Relaxed structures from a DFT study of Rh at the Σ3 (111)[1-10] symmetric tilt grain boundary in bcc Mo

They can include metastable forms and reference structures, such as a clean host or a free molecule. Learned potentials proposed many of the starting structures, and made any amorphous part.

A periodic cell (119 Mo and 1 Rh atoms), relaxed in r2SCAN with the first 20 atoms held:
120
Lattice="8.9117 0 0 4.4559 7.7178 0 0 0 27.8113" pbc="T T T"
Mo 3.343 1.931 0.007
Mo 7.799 1.931 0.007
Mo 5.571 5.79 0.007
Mo 10.027 5.79 0.007
Mo 1.059 0.777 1.217
Mo 5.514 0.777 1.217
Mo 3.287 4.636 1.217
Mo 7.742 4.636 1.217
Mo 5.517 3.34 1.918
Mo 9.973 3.34 1.918
Mo 7.745 7.199 1.918
Mo 12.201 7.199 1.918
Mo 5.622 3.091 25.906
Mo 10.078 3.091 25.906
Mo 7.85 6.95 25.906
Mo 12.306 6.95 25.906
Mo 1.17 0.511 26.603
Mo 5.626 0.511 26.603
Mo 3.398 4.37 26.603
Mo 7.854 4.37 26.603
Mo 3.285 2.061 2.863
Mo 7.742 2.061 2.862
Mo 5.514 5.921 2.863
Mo 9.97 5.92 2.862
Mo 1.062 0.766 3.792
Mo 5.517 0.766 3.791
Mo 3.29 4.625 3.79
Mo 7.746 4.625 3.79
Mo 5.515 3.343 4.687
Mo 9.971 3.345 4.69
Mo 7.744 7.202 4.689
Mo 12.198 7.202 4.689
Mo 3.285 2.052 5.59
Mo 7.745 2.052 5.589
Mo 5.515 5.914 5.591
Mo 9.971 5.912 5.589
Mo 1.06 0.765 6.508
Mo 5.516 0.763 6.513
Mo 3.287 4.626 6.511
Mo 7.745 4.626 6.512
Mo 5.516 3.336 7.397
Mo 9.972 3.335 7.423
Mo 7.744 7.198 7.421
Mo 12.2 7.198 7.422
Mo 3.277 2.044 8.34
Mo 7.757 2.044 8.341
Mo 5.517 5.922 8.339
Mo 9.973 5.908 8.344
Mo 5.515 0.771 9.247
Mo 3.3 4.615 9.243
Mo 7.734 4.616 9.243
Mo 1.062 0.759 9.268
Mo 5.518 3.33 10.032
Mo 7.747 7.181 10.145
Mo 12.203 7.179 10.147
Mo 9.976 3.333 10.151
Mo 3.321 2.064 11.089
Mo 7.716 2.062 11.083
Mo 5.518 5.858 11.1
Mo 9.974 5.9 11.053
Mo 1.068 0.748 12.024
Mo 5.52 0.713 12.052
Mo 3.287 4.618 12.087
Mo 7.764 4.625 12.079
Rh 5.527 3.298 12.536
Mo 9.974 3.322 12.693
Mo 7.749 7.187 12.692
Mo 12.201 7.189 12.694
Mo 3.34 1.921 13.942
Mo 7.807 1.919 13.931
Mo 5.571 5.78 13.957
Mo 10.027 5.783 13.956
Mo 5.609 3.126 14.986
Mo 10.083 3.095 15.115
Mo 7.835 6.95 15.112
Mo 12.318 6.944 15.113
Mo 1.16 0.54 15.848
Mo 5.618 0.567 15.799
Mo 3.409 4.379 15.847
Mo 7.821 4.376 15.828
Mo 7.835 1.816 16.743
Mo 3.407 1.813 16.75
Mo 5.623 5.66 16.762
Mo 10.077 5.672 16.762
Mo 5.62 3.099 17.671
Mo 10.074 3.103 17.698
Mo 7.851 6.961 17.691
Mo 12.3 6.963 17.694
Mo 1.166 0.525 18.582
Mo 5.624 0.526 18.581
Mo 3.397 4.378 18.584
Mo 7.849 4.377 18.582
Mo 3.395 1.809 19.485
Mo 7.85 1.81 19.485
Mo 5.623 5.668 19.486
Mo 10.079 5.669 19.488
Mo 5.623 3.094 20.399
Mo 10.079 3.093 20.407
Mo 7.85 6.951 20.405
Mo 12.308 6.951 20.407
Mo 1.168 0.517 21.316
Mo 5.624 0.518 21.313
Mo 3.397 4.376 21.316
Mo 7.851 4.377 21.315
Mo 3.398 1.799 22.234
Mo 7.852 1.799 22.233
Mo 5.625 5.657 22.235
Mo 10.081 5.659 22.235
Mo 5.626 3.085 23.141
Mo 10.081 3.085 23.141
Mo 7.854 6.945 23.14
Mo 12.309 6.945 23.14
Mo 1.167 0.52 24.029
Mo 5.624 0.519 24.03
Mo 3.396 4.378 24.03
Mo 7.852 4.378 24.03
Mo 3.399 1.795 24.963
Mo 7.855 1.795 24.963
Mo 5.627 5.654 24.963
Mo 10.082 5.654 24.963

A periodic cell (119 Mo and 1 Rh atoms), relaxed in r2SCAN with the first 20 atoms held:
120
Lattice="8.9117 0 0 4.4559 7.7178 0 0 0 27.8113" pbc="T T T"
Mo 3.343 1.931 0.007
Mo 7.799 1.931 0.007
Mo 5.571 5.79 0.007
Mo 10.027 5.79 0.007
Mo 1.059 0.777 1.217
Mo 5.514 0.777 1.217
Mo 3.287 4.636 1.217
Mo 7.742 4.636 1.217
Mo 5.517 3.34 1.918
Mo 9.973 3.34 1.918
Mo 7.745 7.199 1.918
Mo 12.201 7.199 1.918
Mo 5.622 3.091 25.906
Mo 10.078 3.091 25.906
Mo 7.85 6.95 25.906
Mo 12.306 6.95 25.906
Mo 1.17 0.511 26.603
Mo 5.626 0.511 26.603
Mo 3.398 4.37 26.603
Mo 7.854 4.37 26.603
Mo 3.286 2.062 2.86
Mo 7.742 2.062 2.86
Mo 5.514 5.921 2.86
Mo 9.97 5.92 2.86
Mo 1.064 0.766 3.794
Mo 5.519 0.766 3.794
Mo 3.292 4.625 3.793
Mo 7.747 4.626 3.793
Mo 5.517 3.345 4.682
Mo 9.973 3.345 4.684
Mo 7.745 7.203 4.683
Mo 12.201 7.203 4.683
Mo 3.29 2.055 5.588
Mo 7.745 2.055 5.588
Mo 5.518 5.911 5.59
Mo 9.974 5.913 5.588
Mo 1.064 0.766 6.507
Mo 5.52 0.767 6.507
Mo 3.292 4.625 6.509
Mo 7.747 4.625 6.508
Mo 5.521 3.338 7.424
Mo 9.976 3.338 7.418
Mo 7.749 7.198 7.416
Mo 12.205 7.198 7.417
Mo 3.294 2.053 8.338
Mo 7.75 2.052 8.338
Mo 5.521 5.91 8.338
Mo 9.978 5.91 8.336
Mo 1.067 0.76 9.242
Mo 5.521 0.766 9.24
Mo 3.298 4.621 9.244
Mo 7.745 4.622 9.242
Mo 9.982 3.331 10.133
Mo 7.753 7.184 10.127
Mo 12.209 7.182 10.129
Mo 5.525 3.328 10.152
Mo 3.304 2.056 11.07
Mo 7.745 2.053 11.063
Mo 5.522 5.889 11.082
Mo 9.98 5.904 11.062
Mo 1.075 0.746 11.976
Mo 5.528 0.772 11.974
Mo 3.33 4.592 12.019
Mo 7.731 4.595 12.002
Mo 9.973 3.321 12.711
Mo 7.756 7.199 12.708
Mo 12.205 7.205 12.711
Mo 5.537 3.301 12.838
Mo 3.344 1.929 13.88
Mo 7.8 1.932 13.869
Mo 5.574 5.799 13.894
Mo 10.03 5.79 13.866
Mo 10.083 3.1 15.131
Mo 7.849 6.958 15.13
Mo 12.312 6.956 15.13
Rh 5.61 3.12 15.288
Mo 5.626 0.522 15.733
Mo 7.874 4.398 15.749
Mo 1.167 0.535 15.798
Mo 3.364 4.407 15.768
Mo 3.433 1.83 16.733
Mo 7.817 1.833 16.726
Mo 5.627 5.636 16.741
Mo 10.082 5.671 16.77
Mo 10.078 3.105 17.678
Mo 7.858 6.96 17.673
Mo 12.303 6.963 17.676
Mo 5.627 3.099 17.792
Mo 1.17 0.524 18.556
Mo 5.628 0.534 18.579
Mo 3.407 4.374 18.579
Mo 7.847 4.373 18.58
Mo 3.387 1.803 19.483
Mo 7.866 1.804 19.485
Mo 5.627 5.681 19.481
Mo 10.082 5.67 19.478
Mo 5.627 3.093 20.426
Mo 10.083 3.091 20.401
Mo 7.854 6.952 20.4
Mo 12.312 6.951 20.4
Mo 1.171 0.517 21.314
Mo 5.627 0.517 21.311
Mo 3.397 4.38 21.311
Mo 7.857 4.379 21.311
Mo 3.397 1.798 22.232
Mo 7.857 1.798 22.232
Mo 5.627 5.661 22.233
Mo 10.083 5.659 22.233
Mo 5.627 3.085 23.136
Mo 10.083 3.087 23.133
Mo 7.857 6.944 23.134
Mo 12.31 6.944 23.134
Mo 1.169 0.52 24.03
Mo 5.625 0.52 24.032
Mo 3.397 4.379 24.033
Mo 7.853 4.378 24.033
Mo 3.399 1.795 24.96
Mo 7.856 1.795 24.96
Mo 5.627 5.655 24.96
Mo 10.083 5.654 24.96

A periodic cell (120 Mo and 1 Rh atoms), relaxed in r2SCAN with the first 20 atoms held:
121
Lattice="8.9117 0 0 4.4559 7.7178 0 0 0 27.8113" pbc="T T T"
Mo 3.343 1.931 0.007
Mo 7.799 1.931 0.007
Mo 5.571 5.79 0.007
Mo 10.027 5.79 0.007
Mo 1.059 0.777 1.217
Mo 5.514 0.777 1.217
Mo 3.287 4.636 1.217
Mo 7.742 4.636 1.217
Mo 5.517 3.34 1.918
Mo 9.973 3.34 1.918
Mo 7.745 7.199 1.918
Mo 12.201 7.199 1.918
Mo 5.622 3.091 25.906
Mo 10.078 3.091 25.906
Mo 7.85 6.95 25.906
Mo 12.306 6.95 25.906
Mo 1.17 0.511 26.603
Mo 5.626 0.511 26.603
Mo 3.398 4.37 26.603
Mo 7.854 4.37 26.603
Mo 3.287 2.059 2.841
Mo 7.742 2.059 2.841
Mo 5.515 5.918 2.841
Mo 9.971 5.918 2.838
Mo 1.065 0.763 3.766
Mo 5.52 0.763 3.77
Mo 3.293 4.621 3.77
Mo 7.747 4.621 3.771
Mo 5.518 3.338 4.648
Mo 9.974 3.342 4.645
Mo 7.749 7.196 4.645
Mo 12.2 7.196 4.645
Mo 3.292 2.047 5.544
Mo 7.747 2.047 5.544
Mo 5.519 5.904 5.544
Mo 9.975 5.904 5.54
Mo 1.066 0.757 6.448
Mo 5.522 0.758 6.461
Mo 3.296 4.614 6.462
Mo 7.747 4.615 6.462
Mo 5.524 3.327 7.363
Mo 9.979 3.337 7.357
Mo 7.761 7.181 7.355
Mo 12.197 7.181 7.355
Mo 3.305 2.043 8.265
Mo 7.745 2.043 8.265
Mo 5.524 5.888 8.268
Mo 9.981 5.896 8.261
Mo 1.069 0.748 9.088
Mo 5.526 0.743 9.183
Mo 3.297 4.606 9.185
Mo 7.755 4.607 9.184
Mo 5.529 3.311 10.073
Mo 9.985 3.345 10.055
Mo 7.783 7.156 10.051
Mo 12.185 7.155 10.053
Mo 3.308 2.031 10.959
Mo 7.749 2.03 10.957
Mo 5.529 5.875 10.964
Mo 9.988 5.876 11.007
Mo 1.071 0.745 11.583
Mo 5.533 0.726 11.936
Mo 3.312 4.584 11.947
Mo 7.756 4.585 11.942
Mo 7.777 7.146 12.645
Mo 5.535 3.289 12.669
Mo 9.99 3.294 12.678
Mo 12.209 7.15 12.657
Rh 1.107 0.637 13.913
Mo 3.419 1.976 13.908
Mo 7.717 1.983 13.889
Mo 5.574 5.692 13.94
Mo 10.024 5.788 13.912
Mo 7.832 6.993 15.147
Mo 5.6 3.136 15.153
Mo 10.06 3.149 15.18
Mo 12.281 6.988 15.159
Mo 5.607 0.566 15.876
Mo 3.377 4.416 15.884
Mo 7.832 4.413 15.88
Mo 1.159 0.539 16.243
Mo 10.063 5.7 16.816
Mo 3.391 1.838 16.863
Mo 7.83 1.838 16.86
Mo 5.611 5.684 16.866
Mo 5.611 3.121 17.75
Mo 10.067 3.15 17.772
Mo 7.868 6.962 17.768
Mo 12.267 6.964 17.769
Mo 5.615 0.539 18.638
Mo 3.383 4.401 18.64
Mo 7.845 4.4 18.639
Mo 1.159 0.539 18.737
Mo 3.396 1.83 19.556
Mo 7.836 1.83 19.555
Mo 5.616 5.674 19.557
Mo 10.071 5.684 19.561
Mo 5.617 3.106 20.459
Mo 10.073 3.116 20.468
Mo 7.855 6.959 20.466
Mo 12.291 6.959 20.467
Mo 1.163 0.529 21.374
Mo 5.619 0.531 21.36
Mo 3.393 4.387 21.361
Mo 7.845 4.387 21.361
Mo 3.394 1.808 22.278
Mo 7.848 1.808 22.277
Mo 5.621 5.666 22.278
Mo 10.077 5.668 22.281
Mo 5.623 3.092 23.175
Mo 10.078 3.095 23.177
Mo 7.852 6.95 23.178
Mo 12.304 6.95 23.177
Mo 1.165 0.524 24.056
Mo 5.621 0.524 24.052
Mo 3.394 4.383 24.052
Mo 7.849 4.382 24.052
Mo 3.398 1.798 24.981
Mo 7.853 1.798 24.981
Mo 5.625 5.656 24.982
Mo 10.081 5.656 24.984

A periodic cell (119 Mo and 1 Rh atoms), relaxed in r2SCAN with the first 20 atoms held:
120
Lattice="8.9117 0 0 4.4559 7.7178 0 0 0 27.8113" pbc="T T T"
Mo 3.343 1.931 0.007
Mo 7.799 1.931 0.007
Mo 5.571 5.79 0.007
Mo 10.027 5.79 0.007
Mo 1.059 0.777 1.217
Mo 5.514 0.777 1.217
Mo 3.287 4.636 1.217
Mo 7.742 4.636 1.217
Mo 5.517 3.34 1.918
Mo 9.973 3.34 1.918
Mo 7.745 7.199 1.918
Mo 12.201 7.199 1.918
Mo 5.622 3.091 25.906
Mo 10.078 3.091 25.906
Mo 7.85 6.95 25.906
Mo 12.306 6.95 25.906
Mo 1.17 0.511 26.603
Mo 5.626 0.511 26.603
Mo 3.398 4.37 26.603
Mo 7.854 4.37 26.603
Mo 3.286 2.061 2.862
Mo 7.742 2.06 2.861
Mo 5.513 5.921 2.861
Mo 9.971 5.92 2.861
Mo 1.063 0.766 3.793
Mo 5.519 0.766 3.793
Mo 3.291 4.625 3.792
Mo 7.747 4.625 3.792
Mo 5.517 3.344 4.683
Mo 9.972 3.344 4.683
Mo 7.745 7.201 4.683
Mo 12.2 7.202 4.684
Mo 3.289 2.052 5.589
Mo 7.745 2.051 5.587
Mo 5.515 5.911 5.588
Mo 9.974 5.911 5.587
Mo 1.064 0.765 6.506
Mo 5.517 0.765 6.506
Mo 3.291 4.622 6.508
Mo 7.746 4.623 6.507
Mo 5.522 3.337 7.416
Mo 9.972 3.338 7.416
Mo 7.747 7.192 7.414
Mo 12.203 7.195 7.422
Mo 3.292 2.048 8.329
Mo 7.748 2.046 8.335
Mo 5.517 5.91 8.334
Mo 9.978 5.91 8.334
Mo 1.07 0.763 9.245
Mo 5.514 0.762 9.245
Mo 3.292 4.611 9.245
Mo 7.748 4.619 9.241
Mo 5.524 3.328 10.129
Mo 9.978 3.326 10.131
Mo 7.75 7.178 10.129
Mo 12.208 7.18 10.14
Mo 3.292 2.045 11.062
Mo 7.75 2.038 11.063
Mo 5.513 5.904 11.07
Mo 9.984 5.902 11.066
Mo 5.516 0.75 12.009
Mo 1.082 0.75 12.019
Mo 3.298 4.592 12.038
Mo 7.755 4.604 11.994
Mo 5.535 3.319 12.688
Mo 9.964 3.323 12.698
Mo 7.754 7.176 12.678
Mo 12.203 7.189 12.704
Rh 3.349 1.93 13.91
Mo 7.798 1.94 13.903
Mo 5.584 5.774 13.92
Mo 10.014 5.775 13.913
Mo 5.621 3.109 15.137
Mo 10.073 3.105 15.144
Mo 7.843 6.942 15.123
Mo 12.306 6.946 15.117
Mo 1.172 0.539 15.798
Mo 5.607 0.538 15.786
Mo 3.389 4.38 15.814
Mo 7.846 4.391 15.829
Mo 3.394 1.805 16.76
Mo 7.848 1.799 16.751
Mo 5.618 5.671 16.761
Mo 10.081 5.673 16.758
Mo 5.624 3.098 17.694
Mo 10.071 3.1 17.694
Mo 7.848 6.957 17.69
Mo 12.302 6.961 17.682
Mo 1.173 0.523 18.578
Mo 5.617 0.522 18.578
Mo 3.395 4.371 18.578
Mo 7.851 4.377 18.582
Mo 3.395 1.807 19.493
Mo 7.851 1.804 19.489
Mo 5.62 5.668 19.487
Mo 10.081 5.668 19.487
Mo 5.625 3.093 20.407
Mo 10.077 3.092 20.407
Mo 7.851 6.946 20.405
Mo 12.307 6.948 20.4
Mo 1.169 0.517 21.315
Mo 5.622 0.517 21.315
Mo 3.396 4.373 21.316
Mo 7.852 4.375 21.315
Mo 3.397 1.797 22.232
Mo 7.852 1.796 22.234
Mo 5.624 5.657 22.235
Mo 10.082 5.658 22.235
Mo 5.626 3.084 23.139
Mo 10.08 3.084 23.14
Mo 7.853 6.943 23.139
Mo 12.309 6.943 23.138
Mo 1.167 0.519 24.03
Mo 5.623 0.519 24.03
Mo 3.396 4.377 24.03
Mo 7.851 4.377 24.03
Mo 3.398 1.794 24.961
Mo 7.854 1.794 24.961
Mo 5.626 5.653 24.961
Mo 10.083 5.654 24.961

A periodic cell (119 Mo and 1 Rh atoms), relaxed in r2SCAN with the first 20 atoms held:
120
Lattice="8.9117 0 0 4.4559 7.7178 0 0 0 27.8113" pbc="T T T"
Mo 3.343 1.931 0.007
Mo 7.799 1.931 0.007
Mo 5.571 5.79 0.007
Mo 10.027 5.79 0.007
Mo 1.059 0.777 1.217
Mo 5.514 0.777 1.217
Mo 3.287 4.636 1.217
Mo 7.742 4.636 1.217
Mo 5.517 3.34 1.918
Mo 9.973 3.34 1.918
Mo 7.745 7.199 1.918
Mo 12.201 7.199 1.918
Mo 5.622 3.091 25.906
Mo 10.078 3.091 25.906
Mo 7.85 6.95 25.906
Mo 12.306 6.95 25.906
Mo 1.17 0.511 26.603
Mo 5.626 0.511 26.603
Mo 3.398 4.37 26.603
Mo 7.854 4.37 26.603
Mo 3.288 2.061 2.858
Mo 7.741 2.061 2.858
Mo 5.514 5.919 2.859
Mo 9.971 5.919 2.862
Mo 1.063 0.764 3.791
Mo 5.52 0.764 3.791
Mo 3.291 4.623 3.791
Mo 7.748 4.623 3.791
Mo 5.518 3.342 4.682
Mo 9.973 3.339 4.681
Mo 7.744 7.201 4.682
Mo 12.203 7.201 4.681
Mo 3.292 2.05 5.587
Mo 7.744 2.05 5.588
Mo 5.518 5.907 5.586
Mo 9.974 5.909 5.587
Mo 1.064 0.763 6.503
Mo 5.52 0.758 6.505
Mo 3.288 4.622 6.505
Mo 7.751 4.622 6.506
Mo 5.521 3.332 7.416
Mo 9.977 3.33 7.413
Mo 7.745 7.192 7.415
Mo 12.208 7.192 7.415
Mo 3.292 2.042 8.332
Mo 7.752 2.042 8.331
Mo 5.522 5.906 8.331
Mo 9.977 5.905 8.348
Mo 1.065 0.757 9.243
Mo 5.523 0.752 9.242
Mo 3.291 4.613 9.237
Mo 7.754 4.612 9.239
Mo 5.527 3.318 10.11
Mo 9.981 3.297 10.127
Mo 7.73 7.19 10.132
Mo 12.231 7.19 10.13
Mo 5.524 5.848 11.048
Mo 3.33 2.055 11.061
Mo 7.723 2.052 11.069
Mo 9.981 5.893 11.076
Mo 5.532 0.724 11.996
Mo 3.292 4.6 11.983
Mo 7.771 4.599 11.989
Rh 1.084 0.718 12.115
Mo 5.526 3.313 12.713
Mo 9.991 3.312 12.673
Mo 7.76 7.158 12.675
Mo 12.214 7.155 12.675
Mo 3.304 1.907 13.885
Mo 7.841 1.904 13.889
Mo 5.57 5.826 13.877
Mo 10.028 5.781 13.934
Mo 5.619 3.106 15.135
Mo 10.068 3.135 15.107
Mo 7.856 6.966 15.103
Mo 12.28 6.966 15.104
Mo 1.158 0.542 15.813
Mo 5.614 0.545 15.842
Mo 3.391 4.399 15.83
Mo 7.838 4.4 15.835
Mo 5.616 5.681 16.747
Mo 3.387 1.822 16.75
Mo 7.849 1.82 16.753
Mo 10.072 5.681 16.764
Mo 5.617 3.108 17.705
Mo 10.073 3.109 17.689
Mo 7.844 6.967 17.693
Mo 12.301 6.967 17.691
Mo 1.165 0.528 18.575
Mo 5.62 0.532 18.581
Mo 3.395 4.387 18.581
Mo 7.845 4.388 18.581
Mo 3.391 1.814 19.487
Mo 7.851 1.814 19.487
Mo 5.621 5.675 19.488
Mo 10.077 5.673 19.489
Mo 5.621 3.097 20.408
Mo 10.077 3.096 20.405
Mo 7.849 6.957 20.405
Mo 12.306 6.957 20.405
Mo 1.167 0.521 21.315
Mo 5.622 0.521 21.316
Mo 3.395 4.38 21.315
Mo 7.85 4.38 21.315
Mo 3.395 1.802 22.235
Mo 7.852 1.802 22.235
Mo 5.623 5.662 22.235
Mo 10.08 5.661 22.234
Mo 5.625 3.088 23.141
Mo 10.081 3.087 23.14
Mo 7.853 6.946 23.14
Mo 12.308 6.946 23.14
Mo 1.167 0.521 24.03
Mo 5.623 0.521 24.029
Mo 3.394 4.38 24.029
Mo 7.851 4.38 24.029
Mo 3.398 1.796 24.963
Mo 7.854 1.796 24.962
Mo 5.626 5.655 24.963
Mo 10.082 5.655 24.963

A periodic cell (119 Mo and 1 Rh atoms), relaxed in r2SCAN with the first 20 atoms held:
120
Lattice="8.9117 0 0 4.4559 7.7178 0 0 0 27.8113" pbc="T T T"
Mo 3.343 1.931 0.007
Mo 7.799 1.931 0.007
Mo 5.571 5.79 0.007
Mo 10.027 5.79 0.007
Mo 1.059 0.777 1.217
Mo 5.514 0.777 1.217
Mo 3.287 4.636 1.217
Mo 7.742 4.636 1.217
Mo 5.517 3.34 1.918
Mo 9.973 3.34 1.918
Mo 7.745 7.199 1.918
Mo 12.201 7.199 1.918
Mo 5.622 3.091 25.906
Mo 10.078 3.091 25.906
Mo 7.85 6.95 25.906
Mo 12.306 6.95 25.906
Mo 1.17 0.511 26.603
Mo 5.626 0.511 26.603
Mo 3.398 4.37 26.603
Mo 7.854 4.37 26.603
Mo 3.287 2.06 2.86
Mo 7.743 2.059 2.859
Mo 5.515 5.919 2.86
Mo 9.971 5.918 2.86
Mo 1.065 0.763 3.793
Mo 5.521 0.763 3.793
Mo 3.292 4.622 3.793
Mo 7.749 4.622 3.793
Mo 5.519 3.34 4.682
Mo 9.974 3.34 4.682
Mo 7.747 7.198 4.682
Mo 12.202 7.199 4.683
Mo 3.291 2.047 5.587
Mo 7.748 2.047 5.587
Mo 5.52 5.907 5.586
Mo 9.975 5.906 5.587
Mo 1.065 0.759 6.507
Mo 5.521 0.759 6.506
Mo 3.293 4.618 6.507
Mo 7.749 4.618 6.507
Mo 5.523 3.33 7.414
Mo 9.979 3.329 7.417
Mo 7.75 7.189 7.417
Mo 12.208 7.189 7.417
Mo 3.295 2.041 8.335
Mo 7.753 2.041 8.335
Mo 5.524 5.903 8.335
Mo 9.98 5.901 8.333
Mo 1.069 0.752 9.248
Mo 5.525 0.753 9.242
Mo 3.3 4.608 9.242
Mo 7.75 4.608 9.242
Mo 5.528 3.316 10.118
Mo 9.983 3.315 10.13
Mo 7.757 7.174 10.133
Mo 12.211 7.175 10.132
Mo 3.3 2.029 11.072
Mo 7.756 2.03 11.075
Mo 5.529 5.894 11.07
Mo 9.984 5.889 11.059
Mo 1.075 0.735 12.01
Mo 5.532 0.74 11.991
Mo 3.306 4.593 11.983
Mo 7.757 4.592 11.986
Mo 5.529 3.316 12.686
Mo 9.989 3.321 12.721
Mo 7.776 7.156 12.715
Mo 12.199 7.154 12.717
Mo 3.307 1.904 13.94
Mo 7.834 1.905 13.943
Mo 5.572 5.832 13.939
Mo 10.025 5.786 13.892
Mo 5.614 3.11 15.109
Mo 10.063 3.126 15.15
Mo 7.846 6.977 15.149
Mo 12.286 6.98 15.148
Rh 1.147 0.569 15.697
Mo 5.611 0.536 15.841
Mo 3.374 4.412 15.828
Mo 7.849 4.412 15.833
Mo 10.072 5.681 16.748
Mo 3.424 1.838 16.764
Mo 7.806 1.84 16.773
Mo 5.617 5.647 16.753
Mo 5.616 3.112 17.713
Mo 10.072 3.084 17.692
Mo 7.824 6.979 17.694
Mo 12.322 6.98 17.692
Mo 1.165 0.526 18.579
Mo 5.618 0.527 18.587
Mo 3.39 4.39 18.581
Mo 7.849 4.391 18.583
Mo 3.39 1.815 19.49
Mo 7.85 1.815 19.49
Mo 5.62 5.679 19.491
Mo 10.076 5.674 19.474
Mo 5.62 3.099 20.407
Mo 10.076 3.095 20.408
Mo 7.846 6.957 20.409
Mo 12.308 6.958 20.408
Mo 1.167 0.522 21.318
Mo 5.622 0.52 21.318
Mo 3.391 4.383 21.316
Mo 7.853 4.383 21.317
Mo 3.397 1.804 22.234
Mo 7.85 1.804 22.235
Mo 5.623 5.66 22.235
Mo 10.079 5.662 22.235
Mo 5.624 3.089 23.14
Mo 10.08 3.086 23.141
Mo 7.85 6.948 23.141
Mo 12.309 6.948 23.141
Mo 1.167 0.521 24.032
Mo 5.622 0.521 24.031
Mo 3.394 4.381 24.031
Mo 7.851 4.381 24.031
Mo 3.4 1.797 24.964
Mo 7.852 1.797 24.964
Mo 5.626 5.654 24.964
Mo 10.082 5.654 24.96

A slab (120 Mo and 1 Rh atoms), relaxed in r2SCAN with the first 20 atoms held:
121
Lattice="8.9117 0 0 4.4559 7.7178 0 0 0 39.11" pbc="T T F"
Mo 5.629 3.098 18.113
Mo 10.085 3.098 18.113
Mo 7.857 6.957 18.113
Mo 12.313 6.957 18.113
Mo 1.177 0.522 18.783
Mo 5.633 0.522 18.783
Mo 3.405 4.381 18.783
Mo 7.861 4.381 18.783
Mo 3.335 1.945 20.019
Mo 7.791 1.945 20.019
Mo 5.563 5.804 20.019
Mo 10.019 5.804 20.019
Mo 1.04 0.786 21.205
Mo 5.496 0.786 21.205
Mo 3.268 4.644 21.205
Mo 7.724 4.644 21.205
Mo 5.498 3.351 21.928
Mo 9.954 3.351 21.928
Mo 7.726 7.21 21.928
Mo 12.182 7.21 21.928
Rh 3.405 4.374 5.671
Mo 3.406 1.779 6.456
Mo 7.863 1.803 6.471
Mo 5.657 5.674 6.453
Mo 10.067 5.675 6.453
Mo 5.638 3.091 7.194
Mo 10.087 3.091 7.194
Mo 7.862 6.947 7.205
Mo 12.318 6.951 7.193
Mo 1.194 0.507 7.917
Mo 5.619 0.508 7.917
Mo 7.863 4.391 7.919
Mo 3.407 4.378 8.103
Mo 3.407 1.818 8.943
Mo 7.863 1.804 8.935
Mo 5.623 5.657 8.944
Mo 10.102 5.657 8.944
Mo 5.648 3.083 9.849
Mo 10.076 3.083 9.849
Mo 12.318 6.966 9.847
Mo 7.862 6.95 9.855
Mo 1.18 0.518 10.777
Mo 5.634 0.518 10.777
Mo 3.406 4.379 10.829
Mo 7.862 4.379 10.778
Mo 3.407 1.805 11.69
Mo 7.862 1.806 11.696
Mo 5.635 5.665 11.69
Mo 10.09 5.665 11.69
Mo 5.641 3.085 12.613
Mo 10.084 3.085 12.613
Mo 7.863 6.949 12.615
Mo 12.318 6.956 12.612
Mo 1.181 0.515 13.51
Mo 5.633 0.515 13.51
Mo 3.407 4.376 13.504
Mo 7.863 4.378 13.51
Mo 3.407 1.802 14.421
Mo 7.863 1.801 14.421
Mo 5.635 5.659 14.421
Mo 10.091 5.659 14.421
Mo 5.635 3.089 15.321
Mo 10.091 3.089 15.321
Mo 7.863 6.948 15.323
Mo 12.319 6.948 15.321
Mo 1.177 0.524 16.22
Mo 5.632 0.524 16.22
Mo 3.404 4.383 16.224
Mo 7.86 4.383 16.22
Mo 3.407 1.802 17.154
Mo 7.863 1.802 17.153
Mo 5.635 5.66 17.154
Mo 10.091 5.66 17.154
Mo 3.266 2.073 22.866
Mo 7.722 2.073 22.866
Mo 5.494 5.932 22.865
Mo 9.95 5.932 22.865
Mo 1.042 0.782 23.8
Mo 5.497 0.782 23.8
Mo 3.27 4.641 23.799
Mo 7.726 4.641 23.799
Mo 5.494 3.359 24.684
Mo 9.95 3.359 24.684
Mo 7.722 7.218 24.684
Mo 12.178 7.218 24.684
Mo 3.266 2.071 25.587
Mo 7.722 2.071 25.587
Mo 5.494 5.93 25.587
Mo 9.95 5.93 25.587
Mo 1.039 0.783 26.494
Mo 5.495 0.783 26.494
Mo 3.267 4.642 26.494
Mo 7.723 4.642 26.494
Mo 5.495 3.357 27.411
Mo 9.951 3.357 27.411
Mo 7.723 7.216 27.411
Mo 12.179 7.216 27.411
Mo 3.267 2.071 28.324
Mo 7.723 2.071 28.324
Mo 5.495 5.93 28.324
Mo 9.95 5.93 28.324
Mo 1.039 0.782 29.259
Mo 5.495 0.782 29.259
Mo 3.267 4.641 29.259
Mo 7.723 4.641 29.259
Mo 5.495 3.356 30.152
Mo 9.951 3.356 30.152
Mo 7.723 7.214 30.152
Mo 12.179 7.214 30.152
Mo 3.267 2.066 31.159
Mo 7.723 2.066 31.159
Mo 5.495 5.925 31.159
Mo 9.951 5.925 31.159
Mo 1.039 0.782 31.882
Mo 5.495 0.782 31.882
Mo 3.267 4.641 31.882
Mo 7.723 4.641 31.882
Mo 5.495 3.349 32.606
Mo 9.951 3.349 32.606
Mo 7.723 7.208 32.606
Mo 12.179 7.208 32.606
